r2SCAN+SOC predicts that Al₃TlInSb₅ in Imm2 has an E_f of -0.18 eV/atom.
PBEsol predicts that Cu₅Au₂Ag in Cmmm has an E_f of -0.01 eV/atom.
PET-OMat-S (machine-learned potential) gives Fe7CoN2 in I4/mmm an E_f of -0.07 eV/atom.
optB86b-vdW gives InPdAu₄ in C2/m (remark: doubtful: it includes the strain energy of another functional's geometry) an E_f of -0.16 eV/atom.